With r²SCAN+D3(BJ), we obtain for ZrSn3S5Se3 [P3m1] a lattice parameter along the a axis of 3.724 Å and a c-axis lattice parameter of 24.20 Å. Calculations on a freestanding sheet of Hf3ZrS8 [R-3m] (1 layer thick) with rev-vdW-DF2 yield a ΔH_f of -1.65 eV/atom. With r²SCAN+SOC, we obtain for a neutral Cu-site vacancy (site 3 of 5) in PtCu5 [Cm] (supercell of 36 atoms) a density of electronic states g(E) within roughly 0.4 eV on either side of the Fermi level of 0.382 states/eV per atom. With r2SCAN, we obtain for a Mn atom occupying a Ti lattice site in perovskite LaTiO3 [Pnma] (substituted fraction x = 1/8) (remark: doubtful: the cells may be in different spin or electronic states, so their differences needn't come from the stated change) a density of electronic states g(E) within roughly 0.4 eV on either side of the Fermi level of 0.237 states/eV per atom. With PET-OMat-S (machine-learned potential), we obtain for a Co atom occupying a Pd lattice site in Heusler TiPd2Sn (substituted fraction x = 1/16) a ΔE_sub of 0.73 eV. Calculations on a P atom occupying a N lattice site (site 1 of 3) in Ta2Nb4CN5 [P-6m2] (substituted fraction x = 1/20) with PBEsol yield a ΔE_sub of 2.96 eV. With LDA, we obtain for a freestanding sheet of Bi3InSb2Te9 [Cm] (2-layer slab) a calculated E_gap of 0.43 eV. With PBEsol, we obtain for the Mn4GaAl5 (100) surface [C2/m] (t_film = 11.8 Å) a surface energy per unit area of 2.12 J/m^2.